First-principles data

formula & space group & case & functional & remark & result \\
\hline
cubic In2Ge2O7 & - & Sn-for-In substitution (Sn_{In}) & hybrid DFT (HSE06) & further charges may be stable & (0/1+) level relative to the valence band maximum 3.09 eV; (0/1+) level's depth below the conduction band minimum 0.00 eV \\
BaZn(BO3)F & P-6 & O vacancy & r2SCAN with HSE06 band edges & further charges may be stable & (0/2+) level relative to the valence band maximum 2.94 eV; (0/2+) level's depth below the conduction band minimum 2.53 eV \\